bilayer of SnSSe (S-Sn-Se from the bottom) sliding from AbC AcB to AbC BaC stacking, sites lettered from the bottom, anions in capitals by r2SCAN+rVV10 (remark: not checked against measurements) -> sliding barrier per cell (AbC AcB start) 15.30 meV per unit cell, maximum interlayer shear stress for sliding out of AbC BaC stacking 387 MPa
bilayer of H-WSeTe (Se-W-Te from the bottom) sliding from AbA BaB to AbA CbC stacking, sites lettered from the bottom, anions in capitals by r2SCAN+rVV10 (remark: not checked against measurements) -> sliding barrier height (initial stacking AbA CbC) 2.71 meV per unit cell, maximum lateral restoring force per unit area for interlayer sliding out of AbA BaB stacking 624 MPa